With rigid-ion Morse (force field), we obtain for Mg4Zn3NiO8 [P3m1] a G_VRH of 33.25 GPa, a modulus of elasticity (Hill average) of 92.07 GPa, a C11 of 189.6 GPa, a C12 of 127.0 GPa, a C13 of 111.5 GPa and a C33 of 141.5 GPa.

With LDA, we obtain for RbNa2AsCl6 [R-3, rhombohedral] (remark: doubtful) a conduction-band effective mass of 1.24 m0.

Calculations on a S-for-O substitution (S_{O}) (site 3 of 4) in TiSi3O8 [P3, trigonal] (1 out of 24) with HSE06 yield a calculated largest energy gap near the Fermi level of 4.524 eV and a calculated E_LUMO − E_HOMO of 4.524 eV.

Calculations on Mn3IrSi [P213] with GAM (remark: doubtful: it includes the strain energy of another functional's geometry) yield a ΔHf of -0.38 eV per atom.

Calculations on a neutral Y vacancy defect (Vac_{Y}) (site 1 of 2) in Y2H2ClI3 [P3m1, trigonal] (32-atom simulation cell, with respect to the elemental phases) with LDA (remark: doubtful: it includes the strain energy of another functional's geometry) yield an E_form of 8.95 eV.

Calculations on InSe3 [P1] with rVV10 yield a G_VRH of 9.31 GPa, a modulus of elasticity (Hill average) of 24.53 GPa and a VRH Poisson's ratio of 0.318.

Calculations on the (101) surface of Zr4FeAg [P4/mcc, tetragonal] (film thickness 8.4 Å) with r2SCAN yield a mean nearest-neighbor separation of 2.572 Å, a slab thickness between the outermost nuclei of 7.024 Å and a minimum nearest-neighbour distance of 2.364 Å.

Calculations on La6In2Au10Ag3Ga9 [C2, monoclinic] (near pair) with PBEsol yield a d_min(In–In) of 3.099 Å.

With PBEsol, we obtain for NaMn3O6 [C2/m, monoclinic] a bulk modulus B0 of 68 GPa.

With r²SCAN0, we obtain for Mg12CSe11 [Cc] (middle pair) (remark: doubtful) a calculated largest energy gap near the Fermi level of 3.061 eV.

Calculations on MgZr2Pd9 [P4/mmm] with HISS yield an electronic DOS in a window of about ±0.4 eV centered on the Fermi energy of 0.220 states/eV per atom.

With HSE06, we obtain for Ag6SnSb [P4/mmm, tetragonal] (remark: doubtful) an electronic DOS in a window of about ±0.4 eV centered on the Fermi energy of 0.238 states/eV per atom.